Computed values

Within the Bethe-Salpeter equation (on r²SCAN's bands, from G0W0's gap), SrSiS3 (Cmce, orthorhombic) (gap: G0W0) is found to have a computed optical gap (first bright exciton, based on the G₀W₀ band gap) of 4.99 eV.
Ba2Tl2O3 (I2_13, cubic) was studied in r²SCAN, where its magnetic moment equals 0.00 Bohr magnetons per atom.
Within PET-OMAD, Reuss's bound at 300 K (on a structure that the potential relaxed and DFT didn't), SnNb6Sb (Pm-3, cubic) is found to have a bulk modulus in the Reuss approximation at 300 K computed with a machine-learned force field of 155 GPa.
Al3KCs2F12 (R-3m, rhombohedral) was studied in r²SCAN, where its volumetric mass density equals 3.77 g/cm^3, its decomposition energy ΔE_d (compound minus competing phases) equals -13 meV per atom and its E_coh per atom equals 4.97 eV atom⁻¹.
SnI2·2H2O (Fmm2, orthorhombic) was studied in rev-vdW-DF2, where its cell volume per atom equals 19.5 Å³/atom.
Within r²SCAN, Pd2KS3 (R-3m, rhombohedral) is found to have an electronic contribution to the dielectric constant of 8.60, a frequency of the lowest Γ-point optical mode of 50 cm⁻¹ and a highest zone-centre vibrational frequency including the LO shift of 339 cm⁻¹.
Within a fit to the RPA's screening (on r²SCAN's bands), Hg2RbPBr2 (P-4m2, tetragonal) is found to have a range-separation parameter μ of 1.14 Å⁻¹.
Within r²SCAN+rVV10, ThTe (P-6m2) is found to have a magnetic moment of 0.00 Bohr magnetons per atom.
Within r²SCAN+rVV10, PbI2 (P21/m) is found to have a volumetric mass density of 6.30 g/cm^3, a decomposition energy ΔE_d (compound minus competing phases) of 18 meV per atom and an E_coh per atom of 2.72 eV atom⁻¹. In the lab, PbI2 (2H, P-3m1) shows a density of 6.16 g/cm³. In the lab, PbI2 (P-3m1) shows a cohesive energy of 139.7 kcal/mol, or 2.019 eV per atom.
Within GGA-PBE, IrCuTe3 (R3m, rhombohedral) is found to have a magnetic moment of 0.00 Bohr magnetons per atom.
Within an independent-particle absorption spectrum (PBEsol, shifted to HSE06's gap), TiBeCa3N4 (Pnna, orthorhombic) (gap: HSE06, wavelength: 589, thickness: 500) is found to have a computed optical absorption edge minus bandgap of 0.14 eV, a RI at 589 nm of 2.49 and a birefringence value (Δn) at λ = 589 nm of 0.124.
Nb4C2PCl2 (R3m, rhombohedral) (wavelength: 633, thickness: 10) was studied in r²SCAN+rVV10, where its C* equals 12, its planar-surface α_s equals 47 %, its visible light transmittance of a 10 nm thick film equals 33 % and its width of the hyperbolic energy window equals 0.13 eV.
NbNd3O7 (Cmc2_1, orthorhombic) was studied in r²SCAN, where its formation energy from the elements equals -3.52 eV atom⁻¹.
Within r²SCAN, of the electrons alone, at long wavelengths, BeLiKH4 (P6_3, hexagonal) is found to have a refr. index of 1.618 and a birefringence of 0.004.
Li3BP2O8 (P-1, triclinic) was studied in Boltzmann equation in r²SCAN, where its proportion of κ_L due to wave-like phonon tunnelling at 300 K (Boltzmann equation, r2SCAN) equals 20 %, its avg. lattice thermal conductivity (LTC) at 300 K with the r2SCAN meta-GGA equals 3.4 W/(m K), its highest-to-lowest directional ratio of lattice thermal conductivity κ_l at 300 K obtained by solving the BTE with r2SCAN force constants equals 1.87, its smallest principal value of the lattice thermal conductivity tensor at 300 K from the Boltzmann transport equation with r²SCAN equals 2.39 W/(m K) and its mean phonon Γ/ω (r2SCAN, 300 K) equals 3.6 %.
Within r²SCAN, CoBaNaH6 (F-43m, cubic) is found to have a volumetric mass density of 3.45 g/cm^3, a decomposition energy ΔE_d (compound minus competing phases) of -26 meV per atom and an E_coh per atom of 2.88 eV atom⁻¹.
Within r²SCAN, Pb4In4Ba (I4/mmm, tetragonal) is found to have a magnetic moment of 0.00 Bohr magnetons per atom.
Within r²SCAN, BaPb2F6 (Immm) is found to have an ε_s of 27.3.
Cs3KHBr5 (P4mm) was studied in r²SCAN+rVV10, where its formation energy from the elements equals -1.67 eV atom⁻¹.
Within PBEsol, from the optical spectrum, WZrSrN3 (P3m1, trigonal) (wavelength: 633, thickness: 10) is found to have a Drude plasma energy ħω_p of 3.83 eV.
TaTiInO6 (P2_1/c, monoclinic) was studied in AMSET (r²SCAN's bands fitted to HSE06's, with spin-orbit coupling), where its Fröhlich scattering fraction for holes in the impurity-free crystal at 300 K equals 87 %.
BeHfSi (P6_3/mmc, hexagonal) was studied in GGA-PBEsol, where its cell volume per atom equals 13.8 Å³/atom.
Within r²SCAN, Y4SiBi2Br (I4/mmm, tetragonal) is found to have a formation energy from the elements of -1.12 eV atom⁻¹.
LaPdO2F (Pnma) was studied in r²SCAN, where its formation energy from the elements equals -2.48 eV atom⁻¹.
ReCdCO6 (P-1, triclinic) was studied in r²SCAN, where its formation energy from the elements equals -1.53 eV atom⁻¹.
CsPtAg (P-6m2) was studied in r²SCAN, where its magnetic moment equals 0.00 Bohr magnetons per atom.
tin(II) bromide iodide (P2_1/c, monoclinic) was studied in r²SCAN, where its electronic contribution to the dielectric constant equals 5.83.
Within r²SCAN, from the optical spectrum, Nb3PbS6 (P6_3/mcm, hexagonal) is found to have a Drude plasma energy ħω_p of 2.15 eV.
Tl3Hg (Pm-3m, cubic) was studied in r²SCAN, where its computed E_gap equals 0.00 eV.
BeCu3LaSi (P-6m2, hexagonal) was studied in GGA-PBEsol, where its formation energy from the elements equals -0.24 eV atom⁻¹.
IrLaP (I4_1md, tetragonal) (compare: structure) was studied in PBE against the same structure, where its PBE energy above the lower-lying structure in the trial's report equals 31 meV per atom.
BaTl2O2 (R-3m, rhombohedral) was studied in r²SCANh, where its magnetic moment equals 0.00 Bohr magnetons per atom.